Simulation summary

According to r2SCAN meta-GGA, V2O3(SO4)2 in P2_1/c, No. 14 has an energy above the ground-state hull of 0.0 meV per atom, an E_coh of 4.96 eV per atom and a ρ_calc of 2.77 g/cc.